Computed values

Q: What does harmonic transition-state theory on optB88-vdW//rev-vdW-DF2 give for the decomposition of surface-bound SiCl3OH to surface-bound SiCl3 and OH on silicon-terminated Mo3Si(110) (remark: the same calculation in rev-vdW-DF2 missed its lab check on barriers; the barrier may be too low, as DFT didn't follow the whole path; DFT didn't follow the whole path)?
A: The 200 °C forward rate constant, log10(k/s⁻¹) is 8.8, the 300 °C forward rate constant, log10(k/s⁻¹) is 9.3, the 400 °C forward rate constant, log10(k/s⁻¹) is 9.7, the log10 of the reverse rate coefficient in s⁻¹ per surface site at 300 °C, for unit coverages of the reacting species is 3.6 and the log10 of the reactive sticking coefficient at 300 °C is -2.2.

Task: estimate the harmonic transition-state theory on optB88-vdW//rev-vdW-DF2 result for the reaction Mo((CH3)3CN)2(N(CH3)2)2* → Mo((CH3)3CN)(N(CH3)2)2* + (CH3)3CN* on Mo(110) precovered with 2.3 (CH3)3CN per nm² (1.75 nm² cell) (remark: the same calculation in rev-vdW-DF2 missed its lab check on clean surfaces' barriers; may be too fast, as any rise to the separated fragments isn't counted).
Answer: 200 °C forward rate constant, log10(k/s⁻¹) 3.6, 300 °C forward rate constant, log10(k/s⁻¹) 5.1, 400 °C forward rate constant, log10(k/s⁻¹) 6.2 and log₁₀ of the reaction probability per gas-surface collision at 300 °C, without blocking by the layer -4.0

Q: What does harmonic transition-state theory on optB88-vdW//rev-vdW-DF2 give for C2H4(a) → 2 CH2(a) over the Al/Rh-terminated RhAl(110) facet (remark: the same calculation in rev-vdW-DF2 missed its lab check on barriers)?
A: The 200 °C forward rate constant, log10(k/s⁻¹) is -7.4, the 300 °C forward rate constant, log10(k/s⁻¹) is -3.9, the 400 °C forward rate constant, log10(k/s⁻¹) is -1.5, the log10 of the reverse rate coefficient in s⁻¹ per surface site at 300 °C, for unit coverages of the reacting species is 7.5 and the log10 of the reactive sticking coefficient at 300 °C is -11.5.

Task: estimate the harmonic transition-state theory on rev-vdW-DF2 result for the reaction BH3* + Cl* → BH2* + HCl* on the Rh(211) surface (remark: this method missed its lab check on barriers; probably too high; no saddle, and the path may rise further; a reactant or product has no intact minimum).
Answer: log10 of the forward rate constant in site⁻¹ s⁻¹ at 200 °C and unit coverages -2.9, log10 of the forward rate constant in site⁻¹ s⁻¹ at 300 °C and unit coverages 0.2 and log10 of the forward rate constant in site⁻¹ s⁻¹ at 400 °C and unit coverages 2.5

Q: What does harmonic transition-state theory on optB88-vdW//rev-vdW-DF2 give for MoF5(a) → MoF4(a) + F(a) on the Si-terminated (110) face of Mo5Si3 (remark: the same calculation in rev-vdW-DF2 missed its lab check on barriers; it probably has a faster way to split)?
A: The 200 °C forward rate constant, log10(k/s⁻¹) is 12.3, the 300 °C forward rate constant, log10(k/s⁻¹) is 12.4, the 400 °C forward rate constant, log10(k/s⁻¹) is 12.4, the log10 of the reverse rate coefficient in s⁻¹ per surface site at 300 °C, for unit coverages of the reacting species is 10.2 and the log10 of the reactive sticking coefficient at 300 °C is 0.0.

Task: estimate the harmonic transition-state theory on rev-vdW-DF2 result for the reaction Al(EtCp)(CH3)2* → Al(CH3)2* + (EtCp)* on Al/Ir-terminated IrAl(110) (remark: this method missed its lab check on barriers).
Answer: 200 °C forward rate constant, log10(k/s⁻¹) 7.2, 300 °C forward rate constant, log10(k/s⁻¹) 8.3, 400 °C forward rate constant, log10(k/s⁻¹) 9.1, log10 of the reverse rate coefficient in s⁻¹ per surface site at 300 °C, for unit coverages of the reacting species 7.6 and log10 of the reactive sticking coefficient at 300 °C 0.0

Task: estimate the harmonic transition-state theory on RPBE//rev-vdW-DF2 result for cleavage of chlorine from surface-bound SiBrCl3, with SiBrCl2 and Cl both staying adsorbed, on C54-TiSi2(111) terminated by silicon (remark: the reactant is unbound in this method, so this means little).
Answer: 200 °C forward rate constant, log10(k/s⁻¹) 3.3, 300 °C forward rate constant, log10(k/s⁻¹) 4.9 and 400 °C forward rate constant, log10(k/s⁻¹) 6.1

Q: What does harmonic transition-state theory on optB88-vdW//rev-vdW-DF2 give for the reaction NiH(tmeda)Cl* + H* → Ni(tmeda)Cl* + H2* on Al/Ni-terminated NiAl(110) (tmeda: tetramethylethylenediamine) (remark: the same calculation in rev-vdW-DF2 missed its lab check on barriers; only an estimate, as no saddle converged; further bonds break past the saddle)?
A: The log10 of the forward rate constant in site⁻¹ s⁻¹ at 200 °C and unit coverages is 2.9, the log10 of the forward rate constant in site⁻¹ s⁻¹ at 300 °C and unit coverages is 4.9, the log10 of the forward rate constant in site⁻¹ s⁻¹ at 400 °C and unit coverages is 6.3 and the log10 of the reverse rate coefficient in s⁻¹ per surface site at 300 °C, for unit coverages of the reacting species is 7.3.

Task: estimate the harmonic transition-state theory on r2SCAN+rVV10//rev-vdW-DF2 result for SiH2F(a) → SiH2(a) + F(a) on CoSi(100)-Co/Si (remark: the same calculation in rev-vdW-DF2 missed its lab check on barriers; the slab's lower magnetic state isn't used).
Answer: 200 °C forward rate constant, log10(k/s⁻¹) 7.1, 300 °C forward rate constant, log10(k/s⁻¹) 8.1, 400 °C forward rate constant, log10(k/s⁻¹) 8.7 and log10 of the reverse rate coefficient in s⁻¹ per surface site at 300 °C, for unit coverages of the reacting species 10.4

Task: estimate the harmonic transition-state theory on r2SCAN+rVV10//rev-vdW-DF2 result for the elementary step MoO2(NH2)Br* → MoO2Br* + NH2* on the Mo/N termination of β-Mo2N(001) (remark: the same calculation in rev-vdW-DF2 missed its lab check on barriers).
Answer: 200 °C forward rate constant, log10(k/s⁻¹) 3.4, 300 °C forward rate constant, log10(k/s⁻¹) 5.1, 400 °C forward rate constant, log10(k/s⁻¹) 6.4 and log10 of the reverse rate coefficient in s⁻¹ per surface site at 300 °C, for unit coverages of the reacting species 12.1

Task: estimate the harmonic transition-state theory on optB88-vdW//rev-vdW-DF2 result for cyclo[CH(SiH3)CHCHCHCH]* → C5H5* + SiH3* on the Si-terminated PtSi(011) surface (b < a < c) (remark: the same calculation in rev-vdW-DF2 missed its lab check on barriers).
Answer: 200 °C forward rate constant, log10(k/s⁻¹) -2.2, 300 °C forward rate constant, log10(k/s⁻¹) 0.6, 400 °C forward rate constant, log10(k/s⁻¹) 2.6, log10 of the reverse rate coefficient in s⁻¹ per surface site at 300 °C, for unit coverages of the reacting species -0.5 and log10 of the reactive sticking coefficient at 300 °C -0.7

Task: estimate the harmonic transition-state theory on r2SCAN+rVV10//rev-vdW-DF2 result for SiCl2I(a) → SiCl2(a) + I(a) on the Si-terminated (111) face of NiSi2 (remark: the same calculation in rev-vdW-DF2 missed its lab check on barriers).
Answer: 200 °C forward rate constant, log10(k/s⁻¹) 3.8, 300 °C forward rate constant, log10(k/s⁻¹) 5.3, 400 °C forward rate constant, log10(k/s⁻¹) 6.4 and log10 of the reverse rate coefficient in s⁻¹ per surface site at 300 °C, for unit coverages of the reacting species 5.2

Task: estimate the harmonic transition-state theory on r2SCAN+rVV10//rev-vdW-DF2 result for CH3I_ad → CH3_ad + I_ad on Al-terminated γ-TiAl (110) (remark: the same calculation in rev-vdW-DF2 missed its lab check on barriers; the slab's lower magnetic state isn't used).
Answer: 200 °C forward rate constant, log10(k/s⁻¹) 5.3, 300 °C forward rate constant, log10(k/s⁻¹) 6.5, 400 °C forward rate constant, log10(k/s⁻¹) 7.4, log10 of the reverse rate coefficient in s⁻¹ per surface site at 300 °C, for unit coverages of the reacting species -3.9 and log10 of the reactive sticking coefficient at 300 °C -4.8

Q: What does harmonic transition-state theory on optB88-vdW//rev-vdW-DF2 give for the reaction CH2C(C)CH* → CH2CCH* + C* on Ru(10-11) (remark: the same calculation in rev-vdW-DF2 missed its lab check on barriers)?
A: The 200 °C forward rate constant, log10(k/s⁻¹) is 0.9, the 300 °C forward rate constant, log10(k/s⁻¹) is 3.1, the 400 °C forward rate constant, log10(k/s⁻¹) is 4.6 and the log10 of the reverse rate coefficient in s⁻¹ per surface site at 300 °C, for unit coverages of the reacting species is -3.8.

Q: What does harmonic transition-state theory on rev-vdW-DF2 give for CH3CO* dissociation into CH3* and CO* on Ir(211) (remark: this method missed its lab check on barriers)?
A: The 200 °C forward rate constant, log10(k/s⁻¹) is 3.9, the 300 °C forward rate constant, log10(k/s⁻¹) is 5.6, the 400 °C forward rate constant, log10(k/s⁻¹) is 6.7 and the log10 of the reverse rate coefficient in s⁻¹ per surface site at 300 °C, for unit coverages of the reacting species is -2.8.

Q: What does harmonic transition-state theory on RPBE//rev-vdW-DF2 give for the reaction Mo(N(CH3)2)* + H* → Mo* + HN(CH3)2* on Si-terminated hexagonal MoSi2(10-11) (remark: the saddle is only one stage's, and another may be higher; DFT didn't follow the whole path)?
A: The log10 of the forward rate constant in site⁻¹ s⁻¹ at 200 °C and unit coverages is -7.0, the log10 of the forward rate constant in site⁻¹ s⁻¹ at 300 °C and unit coverages is -3.6, the log10 of the forward rate constant in site⁻¹ s⁻¹ at 400 °C and unit coverages is -1.1 and the log10 of the reverse rate coefficient in s⁻¹ per surface site at 300 °C, for unit coverages of the reacting species is 6.3.